Simulation summary

[MACE-MPA-0 (machine-learned potential)] CuCs₂Te₂ [C2/m]: shear modulus (Hill average) = 7.86 GPa, Young's modulus (Hill average) = 20.97 GPa, Poisson's ratio (Hill average) = 0.334, longitudinal speed of sound in a polycrystal = 2.546 km/s, transverse speed of sound in a polycrystal = 1.272 km/s, elastic Debye temperature = 124.2 K
[MACE-MPA-0 (machine-learned potential)] AlV₃ [P4/mmm]: shear modulus (Hill average) = 54.54 GPa, Young's modulus (Hill average) = 146.0 GPa, elastic constant C11 = 219.3 GPa, elastic constant C12 = 128.2 GPa, elastic constant C13 = 125.5 GPa, elastic constant C33 = 171.6 GPa
[MACE-MPA-0 (machine-learned potential)] Mn₃PtCo₄ [R3m]: shear modulus (Hill average) = 71.91 GPa, Young's modulus (Hill average) = 169.6 GPa, elastic constant C11 = 214.8 GPa, elastic constant C12 = 24.62 GPa, elastic constant C13 = 21.92 GPa, elastic constant C33 = 226.0 GPa
[rVV10] CIN [R3m]: shear modulus (Hill average) = 8.22 GPa, Young's modulus (Hill average) = 20.84 GPa, elastic constant C11 = 15.30 GPa, elastic constant C12 = 5.67 GPa, elastic constant C13 = 2.67 GPa
[MACE-MPA-0 (machine-learned potential)] Al₂CoIr₂FeTa₂ [P4̄m2] (remark: doubtful: it relaxed to a cell whose proportions differ from the given one's by over 8%): shear modulus (Hill average) = 51.26 GPa, Young's modulus (Hill average) = 142.7 GPa, elastic constant C11 = 356.9 GPa, elastic constant C12 = 162.3 GPa, elastic constant C13 = 227.5 GPa, elastic constant C33 = 212.8 GPa
[PET-OMat-S (machine-learned potential)] Ti₇Nb₆ [R3̄m]: shear modulus (Hill average) = 36.82 GPa, Young's modulus (Hill average) = 100.8 GPa, elastic constant C11 = 166.8 GPa, elastic constant C12 = 78.66 GPa, elastic constant C13 = 122.9 GPa, elastic constant C33 = 211.5 GPa
[PET-OMat-S (machine-learned potential)] V3Ta2Al [P4/mmm]: shear modulus (Hill average) = 57.09 GPa, Young's modulus (Hill average) = 153.1 GPa, elastic constant C11 = 224.7 GPa, elastic constant C12 = 144.6 GPa, elastic constant C13 = 115.5 GPa, elastic constant C33 = 245.4 GPa
[PET-OMat-S (machine-learned potential)] ordered Mg₀.₂₅Cd₀.₇₅S₀.₅Te₀.₂₅Se₀.₂₅ [Pm]: shear modulus (Hill average) = 15.33 GPa, Young's modulus (Hill average) = 41.28 GPa, Poisson's ratio (Hill average) = 0.347, longitudinal speed of sound in a polycrystal = 3.779 km/s, transverse speed of sound in a polycrystal = 1.830 km/s, elastic Debye temperature = 200.1 K
[MACE-MPA-0 (machine-learned potential)] InBa₂O₃Br [P4/nmm]: shear modulus (Hill average) = 25.70 GPa, Young's modulus (Hill average) = 64.03 GPa, elastic constant C11 = 93.82 GPa, elastic constant C12 = 50.17 GPa, elastic constant C13 = 26.40 GPa, elastic constant C33 = 38.56 GPa
[PET-OMat-S (machine-learned potential)] Pd₆MnTa [P4/mmm]: shear modulus (Hill average) = 81.70 GPa, Young's modulus (Hill average) = 211.6 GPa, elastic constant C11 = 290.6 GPa, elastic constant C12 = 86.71 GPa, elastic constant C13 = 135.2 GPa, elastic constant C33 = 253.4 GPa
[PET-OMAD-S (machine-learned potential)] W₅Ta₄Cu [P4/mmm]: shear modulus (Hill average) = 65.25 GPa, Young's modulus (Hill average) = 179.1 GPa, elastic constant C11 = 297.0 GPa, elastic constant C12 = 207.6 GPa, elastic constant C13 = 192.7 GPa, elastic constant C33 = 321.1 GPa
[PET-OMat-S (machine-learned potential)] Fe2Co3PdNi2 [Cmmm]: shear modulus (Hill average) = 79.57 GPa, Young's modulus (Hill average) = 208.3 GPa, Poisson's ratio (Hill average) = 0.309, longitudinal speed of sound in a polycrystal = 5.614 km/s, transverse speed of sound in a polycrystal = 2.953 km/s, elastic Debye temperature = 433.6 K
[MACE-MPA-0 (machine-learned potential)] NbMoPt6 [P4/mmm]: shear modulus (Hill average) = 91.02 GPa, Young's modulus (Hill average) = 244.7 GPa, elastic constant C11 = 363.6 GPa, elastic constant C12 = 206.4 GPa, elastic constant C13 = 213.1 GPa, elastic constant C33 = 362.8 GPa
[GGA-PBEsol] Hg₃BeS₂Te₂ [R3m]: shear modulus (Hill average) = 16.12 GPa, Young's modulus (Hill average) = 43.87 GPa, elastic constant C11 = 74.86 GPa, elastic constant C12 = 37.37 GPa, elastic constant C13 = 37.85 GPa, elastic constant C33 = 101.9 GPa
[PET-OMat-S (machine-learned potential)] Sc₂AgAsSe₂ [I4̄m2], on the lattice of AgIn2AsSe2: shear modulus (Hill average) = 8.15 GPa, Young's modulus (Hill average) = 22.98 GPa, elastic constant C11 = 59.49 GPa, elastic constant C12 = 31.90 GPa, elastic constant C13 = 37.99 GPa, elastic constant C33 = 50.47 GPa
[MACE-MPA-0 (machine-learned potential)] PdZrSc₂ [P4/mmm]: shear modulus (Hill average) = 32.84 GPa, Young's modulus (Hill average) = 86.63 GPa, elastic constant C11 = 134.6 GPa, elastic constant C12 = 43.78 GPa, elastic constant C13 = 66.40 GPa, elastic constant C33 = 97.21 GPa